First-principles data

Q: What does r²SCAN give for an O atom (bonded to 2 In and 2 Ga; 2.86 Å from the defect) (the lower in shift of 2 such) at an O vacancy holding one H (charge -1; as H on metal; the missing O was bonded to 3 In and 1 Zn; nearest metals Zn at 1.5 Å, Zn at 1.7 Å, Zn at 1.8 Å, Zn at 2.4 Å and Zn at 3.2 Å) in amorphous form of InGaZnO₄ (remark: not checked against measurements; a learned potential made the glass; metals trap two of the electrons, and in HSE06 such forms are almost never as stable as charge +1; includes a lasting rearrangement of the glass; without the cell's charged background, about 0.2 eV higher per unit of positive charge; with the core hole its sign may differ)?
A: The initial-state oxygen 1s core-electron binding energy minus its mean value in the film without defects is -0.08 eV and the O 1s BE shift (initial state only, same atom, defective minus pristine) is -0.06 eV.